DFT results

gas-phase reaction NbH3Cp2 → NbHCp2 + H2 / CCSD(T)//PBE0-D3(BJ) (remark: not checked against measurements) / ΔH_298K of reaction 99.0 kJ mol⁻¹
gas-phase reaction Al(CH3)3 + Si(NH2)(OSiH3)3 → Al(CH3)2(NH2) + Si(CH3)(OSiH3)3, second reactant: a molecular model of an amino group on oxide; surface modeled: silicon oxynitride / CCSD(T)//ωB97X-D3(BJ) (remark: not checked against measurements) / 298 K reaction enthalpy -40.8 kJ mol⁻¹
gas-phase proton-transfer reaction Al(CH3)3 + HCOOH → Al(HCOO)(CH3)2 + CH4 / ωB97M-V//ωB97X-D3(BJ) / 298 K reaction enthalpy -213.6 kJ mol⁻¹ / reaction free energy ΔG at 100 °C and 1 bar -197.1 kJ mol⁻¹ / reaction free energy ΔG at 200 °C and 1 bar -193.1 kJ mol⁻¹ / reaction free energy ΔG at 300 °C and 1 bar -189.2 kJ mol⁻¹ / reaction free energy ΔG at 400 °C and 1 bar -185.3 kJ mol⁻¹
gas-phase reaction ZrBr4 → ZrBr3 + Br / rev-vdW-DF2//PBE0-D3(BJ) (remark: not checked against measurements) / ΔH_298K of reaction 417.2 kJ mol⁻¹
the gas-phase reaction CH3CH2NHCH3 → CH3NHCH2 + CH3 / RPBE//PBE0-D3(BJ) / ΔH_298K of reaction 298.7 kJ mol⁻¹
gas-phase reaction Sn(OtBu)4 → Sn(OH)(OtBu)3 + Me2C=CH2 / r2SCAN-D4//PBE0-D3(BJ) (remark: not checked against measurements) / ΔH_298K for the reaction 69.8 kJ mol⁻¹
gas-phase reaction PH2(iPr) → PH + C3H8 / PBE0-D3(BJ) (remark: not checked against measurements) / ΔH_298K for the reaction 194.1 kJ mol⁻¹ / entropy change of the reaction at 298 K and 1 bar 141 J/(mol K)
gas-phase reaction Pt(acac)2 + H2O → Pt(OH)(acac) + Hacac, acac: acetylacetonato / ωB97M-V//PBE0-D3(BJ) (remark: not checked against measurements) / ΔH_298K for the reaction 203.1 kJ mol⁻¹ / ΔG_r at 298 K and 1 bar 179 kJ mol⁻¹ / ΔG_r at 500 K and 1 bar 162 kJ mol⁻¹ / ΔG_r at 700 K and 1 bar 145 kJ mol⁻¹
gas-phase reaction In(NEt2)3 + H2O → In(NEt2)2(OH) + HNEt2 / PBE0-D3(BJ) (remark: not checked against measurements) / ΔH_298K for the reaction -23.2 kJ mol⁻¹ / entropy change of the reaction at 298 K and 1 bar 43 J/(mol K)
gas-phase reaction Al(C2H5)2(dmap) → Al(CH3NCH2CH(CH3)O)(C2H5)2 + CH3, dmap: 1-dimethylamino-2-propoxide / r2SCAN-D4//PBE0-D3(BJ) (remark: not checked against measurements) / ΔH_298K of reaction 275.2 kJ mol⁻¹
gas-phase reaction Nb(CH3)3Cl2 → Nb(CH2)(CH3)Cl2 + CH4 / ωB97M(2)//PBE0-D3(BJ) (remark: not checked against measurements) / ΔH_298K of reaction 23.8 kJ mol⁻¹
homogeneous gas reaction in which Pt(CH3)2(CO)2 oxidatively adds HCl to afford PtH(CH3)2Cl(CO)2 / ωB97M-V//ωB97X-D3(BJ) (remark: this method missed its lab check on transition metals' reaction enthalpies; the path may end in a higher isomer of the product) / 298 K reaction enthalpy 18.5 kJ mol⁻¹ / reaction free energy ΔG at 100 °C and 1 bar 72.1 kJ mol⁻¹ / reaction free energy ΔG at 200 °C and 1 bar 86.8 kJ mol⁻¹ / reaction free energy ΔG at 300 °C and 1 bar 101.5 kJ mol⁻¹ / reaction free energy ΔG at 400 °C and 1 bar 116.2 kJ mol⁻¹